First-principles data

OSG (SiCOH) with one methyl group per three Si atoms (modeled as Si$_{30}$C$_{10}$O$_{55}$H$_{30}$), reaction Si-O + H2O → Si-OH + H-O of one molecule with one Si-O bond, arithmetic mean across 3 typical bonds by r2SCAN on r2SCAN+rVV10 geometries (remark: barely checked against measurements; the glass is a bond-switching model; probably about 0.2 eV too low, to judge by coupled cluster on molecules; at some sites a higher saddle may lie on the way) -> transition-state energy (relative to the free gas and the empty glass) 1.57 eV, activation barrier (from the molecule's lowest state beside the bond) 1.83 eV
the reaction (CH3)3CNH2* → (CH3)3CNH* + H* on Si-terminated hexagonal MoSi2(10-11) by rev-vdW-DF2 (remark: this method missed its lab check) -> activation barrier from the adsorbed reactant 0.78 eV, energy of the transition state relative to the gas-phase reactant -0.46 eV
amorphous InGaZnO4, H atom (of a hydroxyl; nearest O at 0.978 and 1.97 Å; its O has Zn at 1.96 Å (which has 5 O), Zn at 2.10 Å (4 O), In at 2.25 Å (5 O)) at interstitial H (charge -1; as a hydroxyl; nearest metals Zn at 2.4 Å, In at 2.6 Å, In at 2.6 Å, Zn at 2.8 Å and In at 3.2 Å) by LAK on r2SCAN geometries (remark: such values missed their lab check, which had only other elements; a learned potential made the glass; it may ionize in a larger cell; metals trap two of the electrons, and in HSE06 such forms are almost never as stable as charge +1; includes a lasting rearrangement of the glass) -> quadrupole coupling C_Q of ²H 0.256 MHz, field-gradient asymmetry η 0.07
α-cristobalite SiO2(101) with 4.9 single silanols per nm², O atom (in C2H7HfO3Zn; bonded to H, Hf and Zn) of the adsorbed product of the step Hf-O-H* + ZnEt2 → Hf-O-ZnEt* + C2H6 (earlier: HfCl4 binds at O-H and loses Cl as HCl, then H2O replaces the grafted group's Cl with OH, releasing HCl (three times)), coverage 0.61 per nm² by r2SCAN+rVV10 (remark: the product may have lower forms) -> bond length O-H 0.96 Å, bond length O-Hf 2.00 Å, bond length O-Zn 2.27 Å, height above the adsorbate-free surface's top heavy atom 2.5 Å